RPBE ΔSCF on r2SCAN+rVV10 geometries gives a surface Si atom (bonded to 2 Si and 4 Ti, and to Si of the adsorbate; 0.1 Å above the adsorbate-free surface's top heavy atom; one of 2 alike) beside intact adsorbed SiH3 on pristine (001) facet of C54-type TiSi2 (areal coverage of 0.64 per square nanometer) (remark: its lab check passed, but had no case like this; the thin slab distorts; the surface is metastable, as it has a lower form) a core-level Si 2p3/2 binding energy (from the Fermi level, calibrated to one measured line) of 99.27 eV and a core-level Si 2p3/2 binding-energy shift (relative to the substrate's own line) of 0.19 eV.
r2SCAN ΔSCF on r2SCAN+rVV10 geometries gives a Cl atom (bonded to Mo; accepting an H bond from O; Cl-Mo 2.36 Å) of intact adsorbed MoO2Cl2 on amorphous Ta2O5 surface at a coverage of 4.7 OH per nm² (areal coverage of 0.79 per square nanometer) (remark: its lab check passed, but had no case like this; one small patch, and a learned potential made the glass; the surface is metastable, as it has a lower form) a core-level Cl 2p3/2 binding energy (from the vacuum level of the adsorbate-free surface, calibrated to one measured line) of 203.36 eV.
B2GP-PLYP-D3(BJ)//ωB97X-D3(BJ) predicts that the gas-phase dissociative ionization e⁻ + WCl4(OiPr)2 → WCl3(OiPr)2 + Cl⁺ + 2 e⁻ (remark: not checked against measurements) has a thermochemical threshold energy at 0 K of 15.71 eV.
PBEsol ΔSCF on r2SCAN+rVV10 geometries gives a surface Ti atom (bonded to H and 5 N; 0.1 Å below the adsorbate-free surface's top heavy atom) beside intact adsorbed AlHMe2 on clean TiN(100) (areal coverage of 0.86 per square nanometer) (remark: its lab check passed, but had no case like this) a core-level Ti 2p3/2 binding-energy shift (relative to the substrate's own line) of -0.03 eV.
r2SCAN ΔSCF on r2SCAN+rVV10 geometries predicts that a C atom (in C2H6OSSb; bonded to 3 H and C) of the adsorbed product of the step O-Sb(OEt)2* + H2S → O-Sb(OEt)(SH)* + EtOH (earlier: Sb(OEt)3 binds at O-H and loses OEt as EtOH) on OH-terminated α-cristobalite SiO2(101) bearing 4.9 single Si–OH groups per square nanometer (areal coverage of 0.61 per square nanometer) (remark: its lab check passed, but had no case like this; the product may have lower forms; less sure, as electrons probably drifted into a level that the hole pulls down) has a core-level C 1s binding energy (from the vacuum level of the adsorbate-free surface, calibrated to one measured line) of 290.30 eV.
LAK with a full core hole on r2SCAN geometries predicts that an O atom (neighbours Zn at 2.04 Å (which has 4 O), Zn at 2.09 Å (4 O), In at 2.11 Å (5 O), In at 2.15 Å (6 O)) in non-crystalline In-Zn oxide of metal composition In:Zn = 1:2 (pristine structure from quench run 3, 1 eV line broadening, absolute energy scale set by the measured peak of ZnO) (remark: not checked against measurements; a learned potential made the glass) has a peak cross-section of the O K-edge absorption (1st of 3 peaks) of 1.25 Mb, a peak cross-section of the O K-edge absorption (2nd of 3 peaks) of 0.60 Mb and a peak cross-section of the O K-edge absorption (3rd of 3 peaks) of 0.44 Mb.
HSE06 on r2SCAN+rVV10 geometries predicts that wz-AlN:Mg,Hf with 16.7% Mg and 16.7% Hf as percentages of all cation sites ((0001)-oriented film at +2% epitaxial strain, biaxial, one Al32Mg8Hf8N48 special quasirandom structure, uniform switching through the hexagonal layered (h-BN-type) phase) has a computed band gap (at the transition state) of 1.98 eV.
optB88-vdW//rev-vdW-DF2 gives adsorbed W(CH3)6 on the Si-terminated tetragonal-phase WSi2(112) slab with a preadsorbed CH3 coverage of 4.8 nm⁻² (surface cell area 1.24 nm²) (remark: the same calculation in rev-vdW-DF2 missed its lab check on clean surfaces) an adsorption energy (negative if bound) of -0.50 eV and a change in adsorption energy from the clean surface (positive if weaker) of 0.23 eV.
r2SCAN + T-matrix and Boltzmann transport predicts that a P substitutional on Al in AlSb (1 × 10²⁰ cm⁻³ defects in the +1 charge state, 1 unpaired electron each, excluding scattering by free carriers) (remark: this method missed its lab check on dopants that give free carriers; the defect's scattering is probably a little low; leaves out scattering by the defect's spin or reorientation) has a lattice thermal conductivity at 300 K (free paths limited by boundaries to 20 nm) of 4.57 W/(m K), a lattice thermal conductivity at 300 K (free paths limited by boundaries to 100 nm) of 9.61 W/(m K) and a lattice thermal conductivity at 300 K (free paths limited by boundaries to 1000 nm) of 16.8 W/(m K).
PW6B95-D3(BJ)//ωB97X-D3(BJ) predicts that the pre-reaction complex of the gas-phase protolysis RhF6 + HCl → RhClF5 + HF (spin-3/2 state) (remark: not checked against measurements) has an enthalpy at 298 K relative to the separated reactants of 8.5 kJ/mol.
harmonic transition-state theory on RPBE//rev-vdW-DF2 predicts that the reaction TiCpCl3* → TiCl3* + (Cp)* on Al-terminated Al3Ti(110) precovered with 5.0 C2H5 per nm² (surface cell area 1.4 nm²) (remark: the program warned about an electronic state; the layer rearranges into a higher form than its reference, and a lower one may exist; a lower path, on which other bonds change too, may exist; may be too fast, as any rise to the separated fragments isn't counted) has a log10 of the reaction probability per collision from the gas (300 °C, if the layer doesn't block it) of -48.6.
r2SCAN with semicore states predicts that an O atom (bonded to 3 Ga at 1.86 to 2.21 Å) in non-crystalline Ga-Zn oxide of metal composition Ga:Zn = 2:1 (non-defective cell, melt-quench realization 4) (remark: such values missed their lab check; a learned potential made the glass) has a quadrupole coupling C_Q of ¹⁷O of 6.58 MHz.
r2SCAN with semicore states gives an In atom (bonded to 6 O at 2.07 to 2.63 Å) in amorphous In-Ga-Zn oxide (In:Ga:Zn = 2:1:2) (defect-free, quenched sample 6) (remark: such values missed their lab check, which had only other elements; a learned potential made the glass) a quadrupole coupling C_Q of ¹¹⁵In of -121 MHz.
HISS predicts that O_i in the interfacial region of Al2O3 on Ge(001) (0.5 Å into the Ge from interface 2, the lower (001) face of Ge against Al2O3, bonded to 3 Ge at charge 0, bonded to 1 Al + 2 Ge at charge -2) (remark: one site in one model; shallow levels aren't counted) has a stable charge across the gap of Ge of 0.00 e.
HSE06 on r2SCAN geometries gives an In atom (bonded to 5 O; to 6 O without the defect; 3.84 Å from the defect) at interstitial H (charge -1; as a hydroxyl; nearest metals In at 2.4 Å, In at 2.5 Å, In at 2.5 Å, In at 2.9 Å and Ga at 3.2 Å) in non-crystalline In-Ga oxide of metal composition In:Ga = 2:1 (remark: such values missed their lab check, which had only other elements; a learned potential made the glass; it may ionize in a larger cell; metals trap two of the electrons, and in HSE06 such forms are almost never as stable as charge +1; includes a lasting rearrangement of the glass) a quadrupole coupling C_Q of ¹¹⁵In of 156 MHz.
r2SCAN-D4//ωB97X-D3(BJ) gives the gas-phase dissociative electron attachment e⁻ + Cu(acac)(NMe3) → Cu(NMe3) + acac⁻ (acac: acetylacetonato) (remark: not checked against measurements) a thermochemical threshold energy at 0 K of 1.38 eV.
binary-encounter-Bethe (BEB) theory on Hartree-Fock orbitals with an ωB97M-V threshold gives gaseous SiMe(OH)2 (name: dihydroxo(methyl)silicon) (remark: this method missed its lab check) a peak total electron-impact ionization cross section of 9.23 Å².
LAK on r2SCAN geometries gives an O atom (bonded to 4 Zn; 2.47 Å from the defect) at interstitial H (charge -1; as H on metal; nearest metals Zn at 1.7 Å, Zn at 1.7 Å, Zn at 1.7 Å, Zn at 3.3 Å and Zn at 3.4 Å) in amorphous In-Zn oxide (In:Zn = 1:5) (remark: such values missed their lab check; a learned potential made the glass; usually not the lowest form at this charge) a quadrupole coupling C_Q of ¹⁷O of 1.83 MHz.
LDA gives polar orthorhombic (Pca21) Hf0.5Zr0.5O2 with Mg on 6.25% of the cation sites and compensating vacancies on 3.12% of the O sites ((111) film at +2% biaxial strain, one quasi-random Hf15Zr15Mg2O62 cell, uniform polarization reversal with oxygen crossing the cation planes, through Pbcm) (remark: not checked against measurements) a switching barrier of 174.5 meV per formula unit, an energy of the reversed state relative to the start, with the dopants left in place of 25.8 meV per formula unit and a spontaneous polarization (half the charge switched along c) of 72.1 μC/cm².
r2SCAN-D4//ωB97X-D3(BJ) predicts that the gas-phase dissociative electron attachment e⁻ + Zr(vinyl)(NMe2)3 → Zr(NMe2)3⁻ + C2H3 (remark: not checked against measurements) has a thermochemical threshold energy at 0 K of 3.24 eV.
r2SCAN with semicore states predicts that an O atom (bonded to 1 In and 2 Ga at 1.87 to 2.10 Å) in amorphous In-Ga-Zn oxide (In:Ga:Zn = 1:4:1) (defect-free, quenched sample 6) (remark: such values missed their lab check; a learned potential made the glass) has a quadrupole coupling C_Q of ¹⁷O of 6.68 MHz.
ωB97M-V//r2SCAN+rVV10 gives the reaction Zr* + GeCl4(g) → [1 Ge in Zr's place]* + ZrCl4(g) at a top Zr atom (originally bonded to 6 O) on bare (-111) surface of monoclinic ZrO2 (1.33 nm² surface cell) (remark: not checked against measurements) a reaction energy of the conversion of 2.51 eV.
r2SCAN+rVV10 gives a Mo atom (in Cl4HMo; bonded to H and 4 Cl) of reacted MoOCl4 (split into Cl4Mo (on H) and O (on Si)) on H–Si(100)(2×1) with one Si–H bond per dimer atom (areal coverage of 0.85 per square nanometer) (remark: other products may be lower) a bond length Mo-H of 2.01 Å, a shortest bond length Mo-Cl of 2.24 Å, a longest bond length Mo-Cl of 2.26 Å and a height above the adsorbate-free surface's top heavy atom of 3.1 Å.
transition-state theory on PBEsol predicts that one adsorbed platinum atom at a step with a triangular microfacet (B type) on the (111) surface of palladium (remark: the same calculation in r2SCAN+rVV10 missed its lab check on barriers; the adatom is metastable, as it's lower once it enters or rearranges the surface; the program warned about an electronic state) has a rate per path of hopping along the step's foot (25 °C) of 1.8 s⁻¹, a rate per path of hopping along the step's foot (100 °C) of 460 s⁻¹, a rate per path of hopping along the step's foot (250 °C) of 260000 s⁻¹ and a rate per path of hopping along the step's foot (400 °C) of 8.9e+06 s⁻¹.
r²SCAN predicts that a near-interface hydrogen interstitial in a-Al2O3/bixbyite-In2O3(001) (0.6 Å into the amorphous Al2O3 from interface 2, bonded to 1 O at charge +1, bonded to 2 Al at charge -1, Fermi level at the VBM of bixbyite In2O3, against H2 molecules) (remark: one site in one model; its depth differs with its charge; not checked against measurements) has a formation energy (charge -1) of 3.82 eV.
GGA-PBEsol gives rutile-phase TiO2 doped substitutionally with 1 Pb in place of Ti and interstitially with 2 H per 16 formula units (most stable configuration found, cell and ions fully relaxed, P1 symmetry, ideal rutile axes (a ≤ b)) (remark: not checked against measurements; the rutile cell can't hold a distortion that may lower it; the cell is polar, so this may be a frozen ferroelectric's response; undoped rutile TiO2 comes out much too soft; includes local shifts around the defects) an ionic polarization from formal charges of 7.8 μC/cm².
r2SCAN with a full core hole gives an O atom (of a hydroxyl; neighbours Zn at 1.99 Å (which has 4 O), Zn at 2.01 Å (4 O), Zn at 2.03 Å (5 O); H at 0.985 Å; 0.99 Å from the defect) at interstitial H (charge +1; as a hydroxyl; nearest metals Zn at 2.4 Å, Zn at 2.4 Å, Zn at 2.4 Å, Ga at 2.6 Å and Zn at 2.8 Å) in non-crystalline Ga-Zn oxide of metal composition Ga:Zn = 1:2 (remark: such values missed their lab check; a learned potential made the glass; includes a lasting rearrangement of the glass) a shift of the onset of the O K-edge absorption (relative to the same atom without the defect) of 1.71 eV and a shift of the centroid of the O K-edge absorption (relative to the same atom without the defect) of 1.17 eV.
HSE06 ΔSCF predicts that an O atom (bonded to 2 Si at 1.65 to 1.66 Å with an angle of 144°; 5.8 Å from the defect's centre; 0.1 Å into the Si0.75Ge0.25 from the Si0.75Ge0.25/SiO2 interface at the channel's upper face) at interstitial H (charge 0; spin moment 1 μB; 1.4 Å into the amorphous SiO2 from the Si0.75Ge0.25/SiO2 interface at the channel's upper face) in a stack of HfO2/SiO2 on Si0.75Ge0.25(001) pseudomorphically strained to Si (remark: atoms' shifts narrowly missed their lab check; one small model of the interface; the alloy is an ordered stand-in; the mean of any spin-split line) has a core-level O 1s binding-energy shift (relative to the same atom without the defect) of -0.01 eV.
r²SCAN predicts that an O atom (bonded to 1 In and 2 Ga; 3.64 Å from the defect) at an O vacancy holding one H (charge +1; as H on metal; the missing O was bonded to 1 In and 2 Ga; nearest metals Ga at 1.6 Å, In at 2.2 Å, Ga at 2.8 Å, In at 3.4 Å and Ga at 3.6 Å) in non-crystalline In-Ga oxide of metal composition In:Ga = 1:1 (remark: not checked against measurements; a learned potential made the glass; includes a lasting rearrangement of the glass; without the cell's charged background, about 0.2 eV higher per unit of positive charge; with the core hole its sign may differ) has an initial-state O 1s binding-energy shift (relative to its element's mean in the defect-free film) of 0.36 eV and an initial-state O 1s binding-energy shift (relative to the same atom without the defect) of 0.20 eV.
HSE gives the V_GaH_3 complex near the Al2O3/GaN(0001) interface (0.8 Å deep in GaN, interface 1, Ga-face (0001) GaN/Al2O3) (remark: one site in one model; includes a wider rearrangement of the stack; not checked against measurements) a binding energy (positive if bound) relative to 3 separate atoms of interstitial H 5.1 Å into the GaN (Fermi level at the CBM of GaN) of 7.97 eV.
r2SCAN+rVV10 predicts that wz-AlN:Zn,Ti with 16.7% Zn and 16.7% Ti as percentages of all cation sites ((0001)-oriented film at -1% epitaxial strain, biaxial, one Al32Zn8Ti8N48 special quasirandom structure, uniform switching through the hexagonal layered (h-BN-type) phase) has a volume per cation site (at the transition state) of 19.41 Å³, a c/a ratio (at the transition state) of 1.459 and a computed band gap (at the transition state) of 0.66 eV.
RPBE//rev-vdW-DF2 predicts that the reaction Zr(cyclo[CCHCHCHCH])(CH3)2(Cp)* → Zr(CH3)2(Cp)* + cyclo[CCHCHCHCH]* on Si-terminated ZrSi2(021) (axes c < a < b) (remark: the path may rise further; only an estimate, as no saddle converged) has an activation barrier from the adsorbed reactant of 1.29 eV.